formula  system  method  remark  result
Ru solute at the Σ17 (530)[001] symmetrical tilt GB in bcc Mo  Γ = 1/0.87 atoms/nm²  r2SCAN  only its sign was checked against measurements  Rice-Wang strengthening energy per solute atom (positive = strengthening, negative = embrittling), solute left at its as-cleaved site 0.18 eV; change in the Griffith work of interfacial separation due to the solute (solute left at the site where cleavage finds it) 0.03 J/m^2
Mo solute atom at the Σ3 (111) symmetric tilt grain boundary about [1-10] in fcc Cu  Γ = 1/0.66 atoms/nm²  PBEsol  only its sign in r2SCAN was checked against measurements  change in ideal work of separation per segregant atom, Rice-Wang thermodynamic model, segregant at its most favourable site on either fracture surface (negative if embrittling) 0.03 eV